We ran r2SCAN meta-GGA on an O atom (bonded to 1 In, 1 Ga and 1 Zn; 3.49 Å from the defect) at an O vacancy holding one H (charge +1; as H on metal; the missing O was bonded to 1 Ga and 2 Zn; nearest metals Zn at 1.8 Å, Zn at 2.6 Å, Ga at 3.5 Å, Zn at 3.6 Å and Zn at 3.6 Å) in amorphous InGaZnO4 (remark: such values missed their lab check; a learned potential made the glass; includes a lasting rearrangement of the glass) and found that its ¹⁷O quadrupole coupling constant (C_Q) is 5.04 MHz and its η_Q is 0.39.